Calculated properties

| Crystal | Space group | Functional | Unit cell dimension a [Å] | Cell length b [Å] | c-axis length [Å] | ρ [g/cm^3] | Average nearest-neighbour interatomic distance [Å] | Lattice angle β of the conventional cell [degrees] |
|---|---|---|---|---|---|---|---|---|
| Sr₄SbAsBr₂ | #11 | HSE06 | 9.198 | 4.664 | 13.25 | 4.131 | 3.167 | 91.43 |